Crystal, Symmetry, System, Theory, Result
orthorhombic PbSn2Te3, Immm, -, DFT-r2SCAN, volume 33.2 Å³ per atom
Ti4TaCrB4, P3m1, on the lattice of Ti4TaCrC4, GAM, density of states within about 0.2 eV of the Fermi level 0.666 states/eV per atom; spin polarisation near the Fermi level 4.61 %; largest spin moment on one atom 1.466 μB